First-principles data

Q: What does transition-state theory on rev-vdW-DF2//r2SCAN+rVV10 (no better than guessing on published processes) give for the initial uptake of bis(ethylcyclopentadienyl)ruthenium with no inhibitor on Ru(0001), with a full layer of H in fcc hollows versus methylated amorphous SiO2 (a model of SiOCH), with 2.8 Si-CH3 and 1.4 OH per nm² (10 Pa precursor partial pressure) (remark: this method missed its lab check on sticking probabilities; first steps on ideal surfaces, not a film's selectivity; one patch of a glass that a learned potential made; the limits are for a further step that takes 1 s or no time; the slab may have a lower form; this approach missed its lab check on selectivity; uptake on H-covered Ru may be too high; uptake on SiOCH may be too high)?
A: The lower limit of log10 of the uptake rate on H-covered Ru over that on SiOCH (150 °C) is 4.0 and the upper limit of log10 of the uptake rate on H-covered Ru over that on SiOCH (150 °C) is 7.0.